Simulation summary

When the recoil ejection of Cu from the surface of initially bare Cu(100), then modified (added Cl: 3.9 per nm²) (kick along the outward normal to the Cu atom, which has 8 Cu-Cu and 1 Cu-Cl bonds to the surface and lies 1.69 Å below the highest atom, 1.01 nm² cell at 0 K) is calculated with r²SCAN, the mean length of the Cu-Cu bonds anchoring it to the surface, before the kick is 2.52 Å, the copper–chlorine bond length to the surface before the kick is 2.47 Å, the initial Bader charge of the Cu recoil atom is 0.12 e, the average net atomic charge (Bader) per Cl atom bonded to it before the recoil is applied is -0.56 e and the average net atomic charge (Bader) per Cu atom bonded to it before the recoil is applied is 0.07 e.